Simulation summary

formula & symmetry & method & mean Bader effective charge Q$_{B}$ of Hf [e] & mean Bader effective charge Q$_{B}$ of Pd [e] & mean Bader effective charge Q$_{B}$ of Au [e] \\
\hline
Hf$_{3}$Pd$_{12}$Au & P4/mmm, no. 123 & r²SCAN & 1.85 & -0.44 & -0.23 \\